According to DFT (PBE), tetragonal HfGeO₄ (hafnium germanate) (space group P4̄2₁m) has an elastic Debye temperature of 556.8 K.
At the DFT (PBEsol) level, tetragonal ordered K₀.₅Rb₀.₅H (space group P4/mmm) shows an elastic Debye temperature of 256.1 K.